Computed values

HSE06 predicts that La4Y2Ge3Se3 (C2/m, No. 12) (remark: doubtful: it includes the strain energy of another functional's geometry) has a formation energy of -1.61 eV/atom. PBEsol predicts that Pb2AgCuS2F2 (P-4m2, No. 115) has a formation energy of -1.03 eV/atom. r²SCAN+D3(BJ) gives Zr2GePTe2 (P-4m2) a formation energy of -1.02 eV/atom. WC gives Ti3Pb (Cmcm, No. 63) (remark: doubtful: it includes the strain energy of another functional's geometry) a formation energy of -0.09 eV/atom. WC gives Ba2LaBiO6 (C2/m, No. 12) (remark: doubtful: it includes the strain energy of another functional's geometry) a formation energy of -2.44 eV/atom. r2SCAN gives PtZn2Ge (P6_3/mmc, No. 194) a formation energy of -0.27 eV/atom. SevenNet-0 (machine-learned potential) predicts that LaScRu2O6 (R3, No. 146) (remark: doubtful: it relaxed to a cell whose proportions differ from the given one's by over 8%) has a formation energy of -2.08 eV/atom. HSE06 predicts that Gd2Au2In (P4/mbm) has a formation energy of -0.81 eV/atom. PBEsol gives Ir7In (Fm-3m) a formation energy of 0.05 eV/atom. PBE+U predicts that RbK2CoF5 (P4/mbm, No. 127) has a formation energy of -2.72 eV/atom. PET-OMat-S (machine-learned potential) gives Ba2PbS3 (P-3m1) (P-3m1 order with 17% unlike pairs) a formation energy of -1.56 eV/atom. PBEsol predicts that LuVPO (Pmma) has a formation energy of -1.63 eV/atom. PBEsol gives Zn2Si2As3P (C2) a formation energy of -0.20 eV/atom. r²SCAN-L predicts that LuNiPb (P6_3mc, No. 186) (remark: doubtful: it includes the strain energy of another functional's geometry) has a formation energy of -0.35 eV/atom. HSE06+D3(BJ) predicts that C10H4As2S2 (P2_1/c, No. 14) (remark: doubtful: it includes the strain energy of another functional's geometry) has a formation energy of 0.41 eV/atom. PBEsol gives Sr2Si3 (Cmcm, No. 63) a formation energy of -0.45 eV/atom.